Relaxed structures from a DFT study of Ar at the Σ3 (110) twist grain boundary in bcc Mo

They can include metastable forms and reference structures, such as a clean host or a free molecule. Learned potentials proposed many of the starting structures, and made any amorphous part.

A periodic cell (ArMo155), relaxed in r2SCAN with the first 24 atoms held:
156
Lattice="7.7178 5.4573 0 -7.7178 5.4573 0 -1.2939 -1.0299 29.1011" pbc="T T T"
Mo -3.859 4.106 0.008
Mo 3.859 4.106 0.008
Mo -3.859 6.834 0.008
Mo 3.859 6.834 0.008
Mo -1.278 2.285 0.075
Mo 1.276 3.164 0.08
Mo -1.278 5.014 0.075
Mo 6.44 5.014 0.075
Mo -6.442 5.892 0.08
Mo 1.276 5.893 0.08
Mo -1.278 7.742 0.075
Mo 1.276 8.621 0.08
Mo -3.873 1.317 26.81
Mo 1.288 2.204 26.816
Mo -3.873 4.046 26.81
Mo 3.845 4.046 26.81
Mo -6.43 4.932 26.816
Mo 1.288 4.933 26.816
Mo -3.873 6.774 26.81
Mo 1.288 7.661 26.816
Mo -1.293 0.379 26.88
Mo -1.293 3.108 26.88
Mo -1.293 5.836 26.88
Mo -1.293 8.565 26.88
Mo -0.004 1.375 2.284
Mo 2.571 2.288 2.27
Mo -2.577 3.194 2.269
Mo -0.004 4.102 2.283
Mo -5.147 5.017 2.27
Mo 2.571 5.017 2.271
Mo -2.578 5.922 2.27
Mo 5.14 5.922 2.27
Mo -0.004 6.831 2.283
Mo 2.571 7.746 2.27
Mo -2.577 8.651 2.271
Mo -0.003 9.56 2.283
Mo -1.295 2.298 4.497
Mo 1.281 3.203 4.497
Mo -3.866 4.114 4.49
Mo 3.852 4.115 4.49
Mo -1.294 5.028 4.497
Mo 6.423 5.028 4.496
Mo -6.437 5.931 4.496
Mo 1.281 5.932 4.497
Mo -3.866 6.844 4.49
Mo 3.852 6.844 4.49
Mo -1.295 7.756 4.496
Mo 1.28 8.66 4.496
Mo -0.012 1.397 6.722
Mo 2.565 2.308 6.724
Mo -2.585 3.217 6.722
Mo -0.011 4.126 6.723
Mo -5.152 5.036 6.724
Mo 2.565 5.038 6.724
Mo -2.586 5.947 6.721
Mo 5.132 5.946 6.721
Mo -0.01 6.855 6.724
Mo 2.564 7.764 6.725
Mo -2.586 8.676 6.721
Mo -0.011 9.583 6.723
Mo 1.275 3.225 8.945
Mo 6.416 5.053 8.949
Mo -6.446 5.958 8.949
Mo -1.299 7.779 8.95
Mo 1.274 8.687 8.949
Mo -1.302 2.323 8.953
Mo -3.874 4.139 8.955
Mo 3.845 4.136 8.952
Mo -1.301 5.05 8.953
Mo 1.273 5.953 8.951
Mo -3.872 6.864 8.956
Mo 3.843 6.866 8.955
Mo -0.015 1.421 11.165
Mo 2.554 2.328 11.183
Mo -2.598 3.233 11.18
Mo -0.018 4.15 11.165
Mo -5.161 5.055 11.178
Mo 2.556 5.058 11.179
Mo -2.589 5.969 11.171
Mo 5.124 5.963 11.173
Mo -0.015 6.888 11.162
Mo 2.557 7.785 11.174
Mo -2.584 8.701 11.167
Mo -0.017 9.609 11.167
Mo -1.253 5.131 13.321
Mo -1.289 2.355 13.362
Mo 1.252 3.241 13.386
Mo -3.922 4.097 13.4
Mo 3.836 4.14 13.425
Mo 6.419 5.09 13.378
Mo -6.463 5.97 13.38
Mo 1.268 5.979 13.375
Mo -3.91 6.913 13.381
Mo 3.847 6.853 13.444
Mo -1.306 7.828 13.39
Mo 1.256 8.701 13.378
Ar -2.554 4.852 15.423
Mo -0.013 1.278 15.693
Mo 0.064 3.992 15.675
Mo 5.122 4.886 15.737
Mo -5.198 5.778 15.745
Mo 0.026 6.788 15.706
Mo -0.022 9.482 15.687
Mo -2.605 2.1 15.783
Mo -5.182 3.003 15.774
Mo 2.568 3.045 15.752
Mo 2.568 5.754 15.751
Mo -2.603 7.662 15.772
Mo -6.446 4.897 17.949
Mo -1.304 8.539 17.948
Mo -1.289 0.331 17.959
Mo 1.27 2.169 17.959
Mo -1.299 3.065 17.961
Mo -3.886 3.966 17.99
Mo 3.839 3.994 17.97
Mo 1.266 4.9 17.951
Mo -1.283 5.811 17.98
Mo -3.868 6.705 17.96
Mo 3.849 6.699 17.96
Mo 1.269 7.628 17.96
Mo -0.015 1.27 20.165
Mo -2.578 2.17 20.182
Mo -5.154 3.084 20.158
Mo 2.563 3.078 20.167
Mo -0.007 3.987 20.176
Mo -2.581 4.906 20.171
Mo 5.137 4.906 20.178
Mo -5.165 5.82 20.18
Mo 2.557 5.811 20.171
Mo -0.019 6.723 20.154
Mo -2.587 7.641 20.176
Mo -0.012 9.453 20.166
Mo -1.295 0.366 22.407
Mo -3.871 1.282 22.396
Mo 1.273 2.184 22.405
Mo -1.296 3.096 22.408
Mo -3.866 4.011 22.397
Mo 3.849 4.009 22.401
Mo -6.441 4.91 22.392
Mo 1.27 4.915 22.392
Mo -1.299 5.823 22.402
Mo -3.867 6.738 22.402
Mo 1.273 7.641 22.406
Mo -1.293 8.551 22.401
Mo -0.009 1.29 24.618
Mo -2.579 2.195 24.622
Mo -5.156 3.11 24.608
Mo 2.562 3.111 24.608
Mo -7.73 4.022 24.625
Mo -0.01 4.023 24.622
Mo -2.578 4.923 24.619
Mo 5.14 4.923 24.618
Mo -5.155 5.837 24.612
Mo 2.565 5.836 24.613
Mo -0.01 6.748 24.619
Mo -2.578 7.651 24.621

A periodic cell (ArMo155), relaxed in r2SCAN with the first 24 atoms held:
156
Lattice="7.7178 5.4573 0 -7.7178 5.4573 0 -1.2939 -1.0299 29.1011" pbc="T T T"
Mo -3.859 4.106 0.008
Mo 3.859 4.106 0.008
Mo -3.859 6.834 0.008
Mo 3.859 6.834 0.008
Mo -1.278 2.285 0.075
Mo 1.276 3.164 0.08
Mo -1.278 5.014 0.075
Mo 6.44 5.014 0.075
Mo -6.442 5.892 0.08
Mo 1.276 5.893 0.08
Mo -1.278 7.742 0.075
Mo 1.276 8.621 0.08
Mo -3.873 1.317 26.81
Mo 1.288 2.204 26.816
Mo -3.873 4.046 26.81
Mo 3.845 4.046 26.81
Mo -6.43 4.932 26.816
Mo 1.288 4.933 26.816
Mo -3.873 6.774 26.81
Mo 1.288 7.661 26.816
Mo -1.293 0.379 26.88
Mo -1.293 3.108 26.88
Mo -1.293 5.836 26.88
Mo -1.293 8.565 26.88
Mo -0.003 1.374 2.282
Mo 2.573 2.289 2.272
Mo -2.576 3.193 2.27
Mo -0.003 4.103 2.285
Mo -5.145 5.018 2.27
Mo 2.571 5.017 2.268
Mo -2.576 5.921 2.272
Mo 5.142 5.922 2.271
Mo -0.001 6.832 2.28
Mo 2.573 7.746 2.272
Mo -2.576 8.651 2.27
Mo -0.002 9.56 2.285
Mo -1.293 2.299 4.498
Mo 1.283 3.203 4.494
Mo -3.862 4.116 4.492
Mo 3.856 4.117 4.492
Mo -1.29 5.031 4.493
Mo 6.427 5.03 4.495
Mo -6.434 5.933 4.497
Mo 1.284 5.933 4.497
Mo -3.864 6.843 4.489
Mo 3.854 6.843 4.487
Mo -1.292 7.756 4.498
Mo 1.284 8.662 4.495
Mo -0.005 1.398 6.725
Mo 2.569 2.308 6.723
Mo -2.583 3.219 6.715
Mo -0.01 4.125 6.728
Mo -5.153 5.039 6.727
Mo 2.569 5.037 6.722
Mo -2.585 5.944 6.729
Mo 5.139 5.95 6.73
Mo -0.007 6.856 6.722
Mo 2.571 7.768 6.728
Mo -2.582 8.676 6.716
Mo -0.007 9.585 6.722
Mo 1.28 3.235 8.939
Mo 6.415 5.043 8.94
Mo -6.44 5.958 8.948
Mo 1.279 5.958 8.944
Mo -3.863 6.875 8.945
Mo 1.274 8.68 8.945
Mo -1.296 2.322 8.962
Mo -3.875 4.14 8.969
Mo 3.847 4.137 8.957
Mo -1.3 5.052 8.951
Mo 3.85 6.868 8.955
Mo -1.294 7.783 8.955
Mo -0.03 1.441 11.137
Mo 2.559 2.338 11.169
Mo -2.588 3.236 11.168
Mo -0.008 4.163 11.165
Mo -5.143 5.053 11.151
Mo 2.572 5.073 11.168
Mo -2.59 5.963 11.177
Mo 5.133 5.965 11.18
Mo -0.018 6.868 11.155
Mo 2.557 7.782 11.182
Mo -2.585 8.694 11.166
Mo -0.008 9.615 11.165
Mo 1.257 3.296 13.341
Mo -1.319 2.41 13.355
Mo -3.829 4.073 13.424
Mo 3.849 4.125 13.434
Mo -1.283 5.111 13.378
Mo 6.385 5.09 13.384
Mo 1.266 5.969 13.388
Mo 3.837 6.835 13.443
Mo -1.286 7.821 13.377
Mo 1.26 8.652 13.356
Mo -3.791 6.867 13.454
Ar -6.42 6.005 13.714
Mo -0.061 1.304 15.728
Mo -2.601 2.151 15.746
Mo -5.165 3.033 15.737
Mo -0.01 4.006 15.683
Mo 5.114 4.883 15.743
Mo -0.02 6.716 15.704
Mo -2.604 7.611 15.737
Mo 2.568 3.048 15.766
Mo -2.59 4.874 15.75
Mo -5.109 5.726 15.809
Mo 2.558 5.772 15.752
Mo -0.05 9.402 15.751
Mo -1.3 0.347 17.949
Mo 1.263 2.169 17.946
Mo -1.301 5.801 17.949
Mo -1.302 8.53 17.943
Mo -1.299 3.073 17.953
Mo -3.871 3.97 17.963
Mo 3.847 3.981 17.958
Mo -6.444 4.891 17.956
Mo 1.267 4.897 17.954
Mo -3.873 6.71 17.958
Mo 3.845 6.708 17.958
Mo 1.275 7.617 17.96
Mo -0.016 1.264 20.166
Mo -2.582 2.173 20.173
Mo -5.157 3.08 20.172
Mo 2.557 3.079 20.169
Mo -0.015 3.995 20.165
Mo -2.583 4.906 20.17
Mo 5.133 4.902 20.171
Mo -5.159 5.81 20.169
Mo 2.559 5.808 20.172
Mo -0.014 6.724 20.168
Mo -2.581 7.635 20.177
Mo -0.014 9.454 20.165
Mo -1.296 0.367 22.405
Mo -3.868 1.28 22.4
Mo 1.272 2.184 22.398
Mo -1.297 3.096 22.404
Mo -3.868 4.009 22.398
Mo 3.848 4.01 22.401
Mo -6.445 4.911 22.4
Mo 1.273 4.912 22.4
Mo -1.297 5.822 22.406
Mo -3.868 6.737 22.4
Mo 1.271 7.641 22.4
Mo -1.298 8.552 22.405
Mo -0.011 1.292 24.621
Mo -2.58 2.194 24.619
Mo -5.156 3.108 24.61
Mo 2.562 3.109 24.608
Mo -7.728 4.02 24.621
Mo -0.011 4.019 24.621
Mo -2.58 4.922 24.62
Mo 5.139 4.922 24.62
Mo -5.156 5.838 24.609
Mo 2.561 5.838 24.608
Mo -0.011 6.748 24.62
Mo -2.58 7.651 24.619

A periodic cell (ArMo155), relaxed in r2SCAN with the first 24 atoms held:
156
Lattice="7.7178 5.4573 0 -7.7178 5.4573 0 -1.2939 -1.0299 29.1011" pbc="T T T"
Mo -3.859 4.106 0.008
Mo 3.859 4.106 0.008
Mo -3.859 6.834 0.008
Mo 3.859 6.834 0.008
Mo -1.278 2.285 0.075
Mo 1.276 3.164 0.08
Mo -1.278 5.014 0.075
Mo 6.44 5.014 0.075
Mo -6.442 5.892 0.08
Mo 1.276 5.893 0.08
Mo -1.278 7.742 0.075
Mo 1.276 8.621 0.08
Mo -3.873 1.317 26.81
Mo 1.288 2.204 26.816
Mo -3.873 4.046 26.81
Mo 3.845 4.046 26.81
Mo -6.43 4.932 26.816
Mo 1.288 4.933 26.816
Mo -3.873 6.774 26.81
Mo 1.288 7.661 26.816
Mo -1.293 0.379 26.88
Mo -1.293 3.108 26.88
Mo -1.293 5.836 26.88
Mo -1.293 8.565 26.88
Mo 0.004 1.347 2.284
Mo 2.578 2.261 2.27
Mo -2.571 3.166 2.27
Mo 0.003 4.076 2.283
Mo -5.14 4.99 2.27
Mo 2.579 4.99 2.27
Mo -2.57 5.895 2.269
Mo 5.148 5.894 2.271
Mo 0.004 6.804 2.283
Mo 2.578 7.719 2.27
Mo -2.57 8.623 2.269
Mo 0.004 9.533 2.283
Mo -1.281 2.248 4.497
Mo 1.295 3.152 4.496
Mo -3.852 4.064 4.49
Mo 3.865 4.064 4.49
Mo -1.281 4.976 4.497
Mo 6.437 4.976 4.497
Mo -6.423 5.88 4.496
Mo 1.295 5.88 4.495
Mo -3.851 6.794 4.49
Mo 3.866 6.793 4.49
Mo -1.281 7.705 4.496
Mo 1.294 8.608 4.495
Mo 0.009 1.323 6.723
Mo 2.585 2.231 6.724
Mo -2.565 3.14 6.723
Mo 0.011 4.051 6.721
Mo -5.132 4.959 6.722
Mo 2.584 4.96 6.722
Mo -2.566 5.87 6.722
Mo 5.151 5.867 6.722
Mo 0.009 6.779 6.722
Mo 2.585 7.687 6.722
Mo -2.566 8.6 6.723
Mo 0.009 9.508 6.723
Mo -1.277 2.222 8.944
Mo -1.275 4.946 8.95
Mo -6.418 5.853 8.95
Mo 1.3 5.851 8.947
Mo -1.277 7.674 8.948
Mo 1.297 8.582 8.947
Mo 1.3 3.124 8.952
Mo -3.846 4.04 8.955
Mo 3.872 4.037 8.955
Mo 6.442 4.951 8.951
Mo -3.846 6.765 8.955
Mo 3.871 6.768 8.953
Mo 0.016 1.298 11.165
Mo 2.596 2.211 11.181
Mo -2.557 3.116 11.185
Mo 0.014 4.026 11.165
Mo -5.132 4.933 11.169
Mo 2.591 4.938 11.174
Mo -2.559 5.846 11.178
Mo 5.159 5.841 11.177
Mo 0.015 6.752 11.163
Mo 2.583 7.658 11.164
Mo -2.56 8.572 11.173
Mo 0.012 9.472 11.156
Mo -6.473 5.768 13.313
Mo -1.25 2.205 13.38
Mo 1.293 3.086 13.369
Mo -3.808 3.966 13.387
Mo -1.251 4.935 13.374
Mo 6.451 4.923 13.367
Mo 1.297 5.816 13.378
Mo 3.882 6.741 13.432
Mo -3.796 6.789 13.411
Mo -1.255 7.66 13.37
Mo 1.303 8.529 13.383
Mo 3.87 4.031 13.451
Ar -5.171 5.959 15.422
Mo -0.084 1.378 15.67
Mo 0.001 4.084 15.688
Mo 2.589 5.906 15.745
Mo 0.012 6.794 15.679
Mo -0.035 9.491 15.698
Mo -2.576 2.283 15.753
Mo -5.127 3.134 15.773
Mo 2.605 3.239 15.797
Mo -2.53 5.001 15.753
Mo 5.143 5.03 15.752
Mo -2.541 7.78 15.774
Mo 1.297 7.719 17.946
Mo -1.272 0.441 17.952
Mo 1.292 2.277 17.96
Mo -1.277 3.17 17.964
Mo -3.854 4.091 17.959
Mo 3.865 4.098 17.963
Mo -6.44 4.991 17.976
Mo 1.282 5.011 17.959
Mo -1.278 5.899 17.951
Mo -3.833 6.833 17.993
Mo 3.873 6.802 17.971
Mo -1.275 8.627 17.959
Mo -0.003 1.351 20.177
Mo -2.569 2.261 20.168
Mo -5.137 3.155 20.175
Mo 2.571 3.169 20.182
Mo 0.005 4.07 20.166
Mo -2.56 4.976 20.182
Mo 5.155 4.985 20.172
Mo -5.143 5.89 20.17
Mo 2.574 5.89 20.178
Mo 0.002 6.801 20.165
Mo -2.568 7.713 20.16
Mo 0.009 9.531 20.151
Mo -1.282 0.416 22.4
Mo -3.857 1.332 22.401
Mo 1.284 2.236 22.401
Mo -1.285 3.148 22.412
Mo -3.858 4.06 22.402
Mo 3.864 4.058 22.396
Mo -6.43 4.966 22.395
Mo 1.283 4.965 22.401
Mo -1.288 5.88 22.399
Mo -3.859 6.789 22.397
Mo 1.281 7.697 22.395
Mo -1.284 8.606 22.414
Mo -0.004 1.316 24.622
Mo -2.573 2.221 24.619
Mo -5.15 3.137 24.61
Mo 2.569 3.136 24.611
Mo -7.723 4.047 24.619
Mo -0.006 4.048 24.619
Mo -2.574 4.952 24.622
Mo 5.142 4.951 24.625
Mo -5.149 5.865 24.608
Mo 2.569 5.865 24.607
Mo -0.003 6.774 24.625
Mo -2.573 7.679 24.619

A periodic cell (ArMo155), relaxed in r2SCAN with the first 24 atoms held:
156
Lattice="7.7178 5.4573 0 -7.7178 5.4573 0 -1.2939 -1.0299 29.1011" pbc="T T T"
Mo -3.859 4.106 0.008
Mo 3.859 4.106 0.008
Mo -3.859 6.834 0.008
Mo 3.859 6.834 0.008
Mo -1.278 2.285 0.075
Mo 1.276 3.164 0.08
Mo -1.278 5.014 0.075
Mo 6.44 5.014 0.075
Mo -6.442 5.892 0.08
Mo 1.276 5.893 0.08
Mo -1.278 7.742 0.075
Mo 1.276 8.621 0.08
Mo -3.873 1.317 26.81
Mo 1.288 2.204 26.816
Mo -3.873 4.046 26.81
Mo 3.845 4.046 26.81
Mo -6.43 4.932 26.816
Mo 1.288 4.933 26.816
Mo -3.873 6.774 26.81
Mo 1.288 7.661 26.816
Mo -1.293 0.379 26.88
Mo -1.293 3.108 26.88
Mo -1.293 5.836 26.88
Mo -1.293 8.565 26.88
Mo 0.003 1.347 2.285
Mo 2.577 2.261 2.269
Mo -2.571 3.165 2.271
Mo 0.003 4.075 2.281
Mo -5.14 4.99 2.272
Mo 2.577 4.989 2.272
Mo -2.571 5.894 2.269
Mo 5.148 5.894 2.267
Mo 0.002 6.804 2.285
Mo 2.577 7.718 2.27
Mo -2.572 8.623 2.272
Mo 0.002 9.531 2.281
Mo -1.282 2.248 4.494
Mo 1.293 3.152 4.497
Mo -3.853 4.066 4.489
Mo 3.865 4.066 4.486
Mo -1.284 4.975 4.497
Mo 6.434 4.975 4.498
Mo -6.427 5.877 4.492
Mo 1.292 5.878 4.494
Mo -3.855 6.793 4.492
Mo 3.863 6.792 4.492
Mo -1.285 7.704 4.495
Mo 1.293 8.609 4.497
Mo 0.01 1.323 6.727
Mo 2.583 2.23 6.715
Mo -2.568 3.14 6.72
Mo 0.005 4.051 6.724
Mo -5.132 4.962 6.73
Mo 2.579 4.955 6.731
Mo -2.565 5.867 6.726
Mo 5.149 5.868 6.721
Mo 0.007 6.779 6.721
Mo 2.582 7.688 6.718
Mo -2.572 8.595 6.727
Mo 0.007 9.506 6.721
Mo -1.283 2.212 8.938
Mo -3.856 4.03 8.944
Mo -1.28 4.946 8.948
Mo 6.437 4.946 8.944
Mo -6.42 5.852 8.949
Mo 1.3 5.86 8.939
Mo -1.276 7.681 8.945
Mo 1.294 3.126 8.961
Mo 3.866 4.037 8.955
Mo -3.844 6.764 8.969
Mo 3.869 6.767 8.956
Mo 1.293 8.577 8.953
Mo 0.027 4.005 11.133
Mo 0.007 1.283 11.162
Mo 2.588 2.208 11.168
Mo -2.564 3.104 11.168
Mo -5.129 4.939 11.175
Mo 2.584 4.937 11.179
Mo -2.578 5.846 11.153
Mo 5.144 5.827 11.168
Mo 0.004 6.744 11.166
Mo 2.583 7.664 11.163
Mo -2.559 8.574 11.182
Mo 0.016 9.492 11.154
Mo -1.251 2.146 13.33
Mo 1.321 3.042 13.351
Mo 3.878 4.044 13.449
Mo 6.454 4.934 13.383
Mo -6.433 5.799 13.376
Mo 1.33 5.821 13.377
Mo -3.888 6.804 13.43
Mo 3.865 6.754 13.439
Mo -1.261 7.704 13.357
Mo 1.286 8.544 13.374
Mo -3.938 4.007 13.456
Ar -1.3 4.877 13.713
Mo 0.008 1.355 15.678
Mo -5.113 3.186 15.745
Mo 0.062 4.055 15.72
Mo 2.605 5.915 15.75
Mo 0.05 6.876 15.745
Mo -2.56 7.766 15.742
Mo 0.018 9.559 15.695
Mo -2.567 2.297 15.757
Mo 2.597 3.189 15.755
Mo 5.154 5.023 15.751
Mo -2.614 5.075 15.811
Mo -5.131 5.924 15.759
Mo -1.268 3.174 17.945
Mo -6.422 5.001 17.949
Mo 1.295 4.997 17.948
Mo 1.296 7.728 17.94
Mo -1.273 0.446 17.953
Mo 1.294 2.271 17.953
Mo -3.846 4.089 17.96
Mo 3.87 4.091 17.961
Mo -1.278 5.909 17.958
Mo -3.85 6.829 17.968
Mo 3.868 6.817 17.959
Mo -1.28 8.642 17.962
Mo 0.006 1.346 20.165
Mo -2.561 2.262 20.17
Mo -5.141 3.163 20.178
Mo 2.577 3.167 20.174
Mo 0.008 4.077 20.166
Mo -2.562 4.989 20.17
Mo 5.154 4.99 20.173
Mo -5.14 5.891 20.171
Mo 2.579 5.897 20.171
Mo 0.006 6.802 20.165
Mo -2.566 7.718 20.174
Mo 0.006 9.531 20.168
Mo -1.284 0.421 22.407
Mo -3.854 1.333 22.402
Mo 1.286 2.237 22.397
Mo -1.284 3.149 22.405
Mo -3.856 4.062 22.401
Mo 3.862 4.064 22.401
Mo -6.433 4.969 22.399
Mo 1.285 4.966 22.399
Mo -1.284 5.879 22.408
Mo -3.856 6.792 22.399
Mo 1.286 7.695 22.398
Mo -1.282 8.607 22.406
Mo -0.004 1.32 24.621
Mo -2.572 2.223 24.62
Mo -5.147 3.138 24.608
Mo 2.57 3.138 24.609
Mo -7.722 4.048 24.621
Mo -0.003 4.047 24.62
Mo -2.572 4.952 24.62
Mo 5.146 4.951 24.62
Mo -5.148 5.867 24.609
Mo 2.57 5.868 24.609
Mo -0.003 6.776 24.622
Mo -2.572 7.681 24.621

A periodic cell (ArMo155), relaxed in r2SCAN with the first 24 atoms held:
156
Lattice="7.7178 5.4573 0 -7.7178 5.4573 0 -1.2939 -1.0299 29.1011" pbc="T T T"
Mo -3.859 4.106 0.008
Mo 3.859 4.106 0.008
Mo -3.859 6.834 0.008
Mo 3.859 6.834 0.008
Mo -1.278 2.285 0.075
Mo 1.276 3.164 0.08
Mo -1.278 5.014 0.075
Mo 6.44 5.014 0.075
Mo -6.442 5.892 0.08
Mo 1.276 5.893 0.08
Mo -1.278 7.742 0.075
Mo 1.276 8.621 0.08
Mo -3.873 1.317 26.81
Mo 1.288 2.204 26.816
Mo -3.873 4.046 26.81
Mo 3.845 4.046 26.81
Mo -6.43 4.932 26.816
Mo 1.288 4.933 26.816
Mo -3.873 6.774 26.81
Mo 1.288 7.661 26.816
Mo -1.293 0.379 26.88
Mo -1.293 3.108 26.88
Mo -1.293 5.836 26.88
Mo -1.293 8.565 26.88
Mo -0.002 1.372 2.284
Mo 2.572 2.287 2.269
Mo -2.576 3.19 2.272
Mo -0.003 4.1 2.284
Mo -5.145 5.015 2.271
Mo 2.572 5.015 2.271
Mo -2.576 5.919 2.269
Mo 5.141 5.918 2.268
Mo -0.003 6.828 2.284
Mo 2.573 7.744 2.268
Mo -2.576 8.648 2.271
Mo -0.003 9.557 2.283
Mo -1.294 2.293 4.493
Mo 1.282 3.2 4.497
Mo -3.863 4.111 4.489
Mo 3.853 4.11 4.489
Mo -1.292 5.023 4.498
Mo 6.426 5.025 4.496
Mo -6.434 5.929 4.494
Mo 1.285 5.93 4.492
Mo -3.864 6.839 4.49
Mo 3.854 6.839 4.492
Mo -1.293 7.75 4.495
Mo 1.282 8.654 4.496
Mo -0.006 1.398 6.726
Mo 2.57 2.3 6.726
Mo -2.58 3.214 6.725
Mo -0.008 4.12 6.714
Mo -5.15 5.028 6.719
Mo 2.565 5.027 6.727
Mo -2.585 5.942 6.724
Mo 5.134 5.941 6.719
Mo -0.01 6.842 6.727
Mo 2.567 7.758 6.722
Mo -2.582 8.67 6.717
Mo -0.008 9.577 6.719
Mo -3.873 4.12 8.946
Mo 3.852 4.136 8.947
Mo 6.418 5.043 8.945
Mo -6.447 5.94 8.932
Mo -3.87 6.859 8.948
Mo 3.847 6.857 8.949
Mo -1.294 7.776 8.939
Mo 1.277 8.671 8.943
Mo -1.298 2.315 8.952
Mo 1.279 3.218 8.961
Mo -1.303 5.043 8.966
Mo 1.276 5.945 8.953
Mo 2.544 2.324 11.144
Mo -5.173 5.034 11.144
Mo -2.574 5.95 11.144
Mo -0.013 9.598 11.138
Mo -0.011 1.417 11.164
Mo -2.594 3.222 11.185
Mo -0.013 4.14 11.174
Mo 2.566 5.051 11.182
Mo 5.138 5.969 11.165
Mo -0.016 6.868 11.165
Mo 2.556 7.762 11.171
Mo -2.578 8.696 11.159
Mo -1.295 2.347 13.389
Mo 1.246 3.257 13.389
Mo -3.858 4.088 13.444
Mo 3.823 4.165 13.421
Mo -1.253 5.045 13.387
Mo 6.44 5.095 13.367
Mo -6.516 5.924 13.356
Mo 1.268 5.959 13.395
Mo 3.849 6.839 13.443
Mo -1.209 7.857 13.366
Mo 1.262 8.672 13.381
Ar -3.861 6.764 13.585
Mo -0.007 1.297 15.685
Mo -2.588 2.155 15.749
Mo -0.01 4.017 15.721
Mo 5.122 4.895 15.728
Mo -0.018 6.74 15.695
Mo -0.019 9.47 15.692
Mo -5.15 3.055 15.754
Mo 2.535 3.106 15.79
Mo -2.56 4.845 15.796
Mo -5.171 5.757 15.8
Mo 2.564 5.802 15.761
Mo -2.584 7.627 15.771
Mo -1.296 0.356 17.945
Mo -6.438 4.916 17.934
Mo -1.299 8.54 17.934
Mo 1.271 2.186 17.964
Mo -1.292 3.078 17.962
Mo -3.863 3.982 17.973
Mo 3.847 3.996 17.96
Mo 1.274 4.917 17.964
Mo -1.292 5.814 17.965
Mo -3.865 6.722 17.965
Mo 3.851 6.72 17.966
Mo 1.274 7.638 17.95
Mo -0.008 1.269 20.165
Mo -2.578 2.184 20.176
Mo -5.16 3.094 20.171
Mo 2.564 3.094 20.177
Mo -0.01 4.005 20.171
Mo -2.579 4.914 20.18
Mo 5.144 4.913 20.17
Mo -5.153 5.821 20.171
Mo 2.564 5.821 20.173
Mo -0.012 6.739 20.166
Mo -2.582 7.645 20.172
Mo -0.01 9.462 20.179
Mo -1.296 0.376 22.409
Mo -3.865 1.286 22.4
Mo 1.275 2.189 22.401
Mo -1.293 3.1 22.407
Mo -3.867 4.015 22.402
Mo 3.853 4.015 22.402
Mo -6.444 4.92 22.397
Mo 1.275 4.92 22.402
Mo -1.294 5.833 22.407
Mo -3.865 6.745 22.402
Mo 1.277 7.644 22.402
Mo -1.291 8.561 22.402
Mo -0.009 1.294 24.621
Mo -2.579 2.198 24.622
Mo -5.154 3.113 24.608
Mo 2.563 3.113 24.609
Mo -7.727 4.023 24.62
Mo -0.009 4.023 24.621
Mo -2.577 4.926 24.621
Mo 5.14 4.925 24.619
Mo -5.154 5.841 24.612
Mo 2.564 5.84 24.611
Mo -0.01 6.753 24.62
Mo -2.579 7.654 24.623
